First-principles data

At the PET-OMat-S (machine-learned potential) level, monoclinic intermetallic Os2Ir (C2/m) shows a bulk modulus of 362 GPa.